| formula | system | method | remark | ε(+1/0) − E_VBM, In0.5Ga0.5As [eV] | ε(+1/-1) − E_VBM, In0.5Ga0.5As [eV] |
|---|---|---|---|---|---|
| interstitial H near the Al2O3/In0.5Ga0.5As(110) interface | 8.0 Å into the In0.5Ga0.5As from interface 2, the lower (110) face of In0.5Ga0.5As against Al2O3, bonded to 1 As at charge +1, bonded to 1 Ga at charge -1 | r²SCAN | one site in one model; one charge is only metastable; its depth differs with its charge; the same calculation in HSE06 missed its lab check | 0.81 | 0.44 |